Simulation summary

We ran harmonic transition-state theory on RPBE//rev-vdW-DF2 on the reaction Mo(CH2CHCH2)Cp(CO)2* → Mo(CH2CCH2)Cp(CO)2* + H* on Mo(321) (remark: the barrier may be too low, as DFT didn't follow the whole path; the barrier may be far too high, as the path may not begin at the reactant's lowest pose) and found that its log10 of the forward rate constant in s⁻¹ (200 °C) is 12.5, its log10 of the forward rate constant in s⁻¹ (300 °C) is 12.6, its log10 of the forward rate constant in s⁻¹ (400 °C) is 12.7, its log10 of the backward rate constant in s⁻¹ (300 °C, per site at unit coverages) is 6.8 and its log10 of the reaction probability per collision from the gas (300 °C) is 0.0.
When the reaction Ru(PhEt)(chd)* → Ru(PhEt)* + chd* on Ru(0001) (PhEt: ethylbenzene, chd: 1,3-cyclohexadiene) is calculated with harmonic transition-state theory on rev-vdW-DF2 (remark: this method missed its lab check on barriers; the path may rise further; only an estimate, as no saddle converged), the log10 of the forward rate constant in s⁻¹ (200 °C) is -4.5, the log10 of the forward rate constant in s⁻¹ (300 °C) is -1.4, the log10 of the forward rate constant in s⁻¹ (400 °C) is 0.8, the log10 of the backward rate constant in s⁻¹ (300 °C, per site at unit coverages) is -21.2 and the log10 of the reaction probability per collision from the gas (300 °C) is -2.2.
When the reaction Rh(acac)(cod)* + O* → Rh(cod)* + CH3C(O)2CHC(CH3)O* on Rh(211) (acac: acetylacetonate, cod: 1,5-cyclooctadiene) is calculated with harmonic transition-state theory on RPBE//rev-vdW-DF2 (remark: a lower path, on which other bonds change too, may exist; only an estimate, as no saddle converged), the log10 of the forward rate constant in s⁻¹ (200 °C, per site at unit coverages) is -9.2, the log10 of the forward rate constant in s⁻¹ (300 °C, per site at unit coverages) is -5.4, the log10 of the forward rate constant in s⁻¹ (400 °C, per site at unit coverages) is -2.7 and the log10 of the backward rate constant in s⁻¹ (300 °C, per site at unit coverages) is -4.7.